Simulation summary

Within HSE06+D3(BJ), the W_Hf defect near the amorphous HfO2/1L WS2 interface (layer: amorphous HfO2, distance from interface 1: 5.7 Å, bonded atoms: 6 O) (remark: one site in one model; shallow levels aren't counted) is found to have an equilibrium charge state at EF = E_VBM of monolayer WS2 of 2 e and a stable charge state with the Fermi level at the conduction band minimum of monolayer WS2 of 1 e.